First-principles data

## Mo3RuFe8 [P3m1], neutral Mo-on-Fe antisite (site 2 of 4), 36-atom cell
PBEsol results
mean outward shift of the defect site's first shell of neighbours: 0.066 Å
largest shift of a host atom: 0.088 Å

## Ba$_2$SrCu$_3$As$_3$ [R32]
HSE06 results
shear modulus (Hill average): 37.57 GPa
Young's modulus (Hill average): 91.93 GPa
highest zone-centre vibration of the computed cell: 207.9 cm⁻¹
energy of mixing from SrCuAs and BaCuAs in the P-6m2 structure: 8.131 meV/atom
Poisson's ratio (Hill average): 0.224
longitudinal speed of sound in a polycrystal: 4.241 km/s

## PtSe₃TeV, I on the Se site (site 3 of 3) in a sheet, 5.56% I doping
r2SCAN results
remark: doubtful
work function: 5.08 eV

## WC-type VN [P-6m2]
r2SCAN results
density of states within about 0.4 eV of the Fermi level: 0.201 states/eV per atom
shear modulus (Hill average): 279.7 GPa
Young's modulus (Hill average): 665.4 GPa
elastic constant C11: 671.6 GPa
elastic constant C12: 200.6 GPa
elastic constant C13: 131.0 GPa
experiment: VN (Fm-3m): shear modulus 159 GPa (isotropic average); VN (cubic, Fm-3m): Young's modulus 380 GPa (298 K)

## Ba$_2$Cd$_2$As$_3$ [C2/m], neutral vacancy on the As sublattice (7-fold site), vs. pure elements, 42 atoms/cell
r2SCAN+D4 results
formation energy: 2.84 eV

## WC-type hafnium monosulfide [P$\bar{6}$m2], S-site Se, 1-in-18 replacement
r2SCAN results
lattice constant a: 3.400 Å
lattice constant c: 3.445 Å
mean distance from the doped site to its 6 nearest neighbours: 2.655 Å
change in volume per atom: 0.727 %

## wolframite-type InVO4 [P2/c], W substituting for V, 1 in 4
WC results
net spin moment of the cell: 1.001 μB
largest spin moment on one atom: 0.360 μB

## PdGa$_3$Sn(010) [P2$_1$/m], thickness t = 5.8 Å
PBEsol results
surface energy: 0.82 J/m2

## Au$_4$In$_2$Sb(10$\bar{1}$1) [R$\bar{3}$m], thickness t = 15.6 Å
PBEsol results
density of states within about 0.2 eV of the Fermi level: 0.400 states/eV per atom

## MgIrCuAl [F$\bar{4}$3m]
SCAN results
remark: doubtful
density of states within about 0.4 eV of the Fermi level: 0.355 states/eV per atom

## Ca$_2$BiAsO$_6$ [Cmc2$_1$], Bi-site Zr, 1-in-4 replacement
LDA results
remark: doubtful: it includes the strain energy of another functional's geometry
substitution energy: -5.42 eV

## YPt$_3$P [Pm]
r2SCAN results
lattice constant a: 3.976 Å
lattice constant b: 3.976 Å
lattice constant c: 5.487 Å